Simulation summary

Calculations on hexagonal LiTlSO4 [P6_3] with r²SCAN yield an electronic part of the relative permittivity at the r²SCAN level of 2.87.